First-principles data

- Sc2SeS2 (space group Immm): BSE on r2SCAN linear dichroism in S K-edge XAS 0.13 Mb, E_CBM − E_peak for the first S K-edge XANES peak (BSE) -1.5 eV
- CuDy3SiS7 (space group P63): BSE on r2SCAN linear dichroism in S K-edge XAS 0.03 Mb, E_CBM − E_peak for the first S K-edge XANES peak (BSE) -2.1 eV
- KNdGeS4 (space group P21): BSE on r2SCAN linear dichroism in S K-edge XAS 0.53 Mb, E_CBM − E_peak for the first S K-edge XANES peak (BSE) 1.3 eV
- SmPrS3 (space group R-3): BSE on r2SCAN linear dichroism in S K-edge XAS 0.02 Mb, E_CBM − E_peak for the first S K-edge XANES peak (BSE) -2.9 eV
- GaAu2BS4 (space group I-4): BSE on r2SCAN linear dichroism in S K-edge XAS 0.06 Mb, E_CBM − E_peak for the first S K-edge XANES peak (BSE) -1.0 eV
- ZnCu2SiTeS3 (space group Cm): BSE on r2SCAN linear dichroism in S K-edge XAS 0.31 Mb, E_CBM − E_peak for the first S K-edge XANES peak (BSE) -0.6 eV
- defect chalcopyrite Al2HgS4: BSE on r2SCAN linear dichroism in S K-edge XAS 0.05 Mb, E_CBM − E_peak for the first S K-edge XANES peak (BSE) 0.5 eV
- beta-sodium disulfide: BSE on r2SCAN linear dichroism in S K-edge XAS 1.08 Mb, E_CBM − E_peak for the first S K-edge XANES peak (BSE) 2.6 eV
- wurtz-stannite MgCu2SiS4: BSE on r2SCAN linear dichroism in S K-edge XAS 0.17 Mb, E_CBM − E_peak for the first S K-edge XANES peak (BSE) -0.5 eV
- AgAlSnS4 (space group Imma): BSE on r2SCAN linear dichroism in S K-edge XAS 0.33 Mb, E_CBM − E_peak for the first S K-edge XANES peak (BSE) -0.1 eV
- CdAg2SiTe3S (space group Cm): BSE on r2SCAN linear dichroism in S K-edge XAS 0.26 Mb, E_CBM − E_peak for the first S K-edge XANES peak (BSE) -2.8 eV
- Bi4SrS7 (space group Cm): BSE on r2SCAN linear dichroism in S K-edge XAS 0.16 Mb, E_CBM − E_peak for the first S K-edge XANES peak (BSE) -1.2 eV